Computed values

## Zr₅Si₃N (space group P6₃/mcm), Ge atom occupying a Si lattice site, 1 in 12
r2SCAN results
D(E) averaged from about 0.4 eV below to about 0.4 eV above EF: 0.411 states/eV per atom

## Co₅NiGa₆ (010) surface (space group Cmmm), 18.1 Å film
WC results
magnetization M: 0.02 μB per atom

## elpasolite-type K₂LiFeF₆ (space group Fm3̄m), neutral missing Fe atom, 40-atom cell, from the pure elements
PBEsol results
formation energy: 7.69 eV

## MgB₄ (magnesium tetraboride) (space group Pnma), Au atom occupying a B lattice site (6-fold site), 1 in 32
PBEsol+SOC results
calculated gap between the highest occupied and lowest unoccupied levels: 0.000 eV

## HgTl₂SnI₄ (010) surface (space group C2/m), 4.6 Å film
HSE12s results
E_vac − E_VBM: 5.94 eV

## AuAl₂ (purple plague), (311)-oriented film, about 13 Å thick, with In for the outermost Al
PBEsol results
work function: 4.50 eV

## Ca₂Al₂Se₅ (space group P3̄m1), Zn atom occupying an Al lattice site, 1 in 8
PBEsol+D3(BJ) results
remark: doubtful: it includes the strain energy of another functional's geometry
substitution energy: 1.15 eV

## BeZn₂Hg₂Te₅ (space group P1)
SevenNet-l3i5 (machine-learned potential) results
bulk elastic modulus: 42 GPa

## Y₄Ru₃Ni (space group I4/mmm)
HISS results
calculated band-gap energy: 0.00 eV

## LiCu₂TaSeS₃ (space group Cm)
PBEsol results
static k value: 5.8

## Pb₂CdSe₃ (101̄0) surface (space group P3̄m1), 10.9 Å film
PBEsol results
E_vac − E_VBM: 4.90 eV

## CaIrGa4 (space group Pmma), (001) surface, 20.7 Å film
r2SCAN results
average nearest-neighbour interatomic distance: 2.608 angstrom
film thickness (nucleus to nucleus): 19.05 angstrom
closest atom–atom distance: 2.375 angstrom

## Ba₂SrCr₂O₈ (space group R3m), F atom occupying an O lattice site (site 1 of 4), 1 in 16
r2SCAN results
D(E) averaged from about 0.4 eV below to about 0.4 eV above EF: 0.313 states/eV per atom
spin polarisation near the Fermi level: 100 %
net spin magnetisation per cell: 5 Bohr magnetons
maximum atom-resolved spin moment: 1.521 Bohr magnetons

## Sr₂SiGeS₆ (space group Fm3̄m)
MS2 results
formation enthalpy: -0.93 eV/atom

## Al4Co4Ni4Cu3Ag (space group Immm)
MACE-MPA-0 (machine-learned potential) results
bulk elastic modulus: 161 GPa

## HfW2O8 (space group P-3m1)
r2SCAN+D3(BJ) results
volume: 15.9 Å^3/atom